First-principles data

Cs2TlI5 (I4mm) by r2SCAN+rVV10 shifted to the HSE06 gap => refractive index at long wavelengths 2.19, electronic permittivity 4.81, refractive index at 589 nm 2.57, birefringence at long wavelengths 0.246, birefringence at 589 nm 0.032, onset of direct absorption at 1 per μm 1.42 eV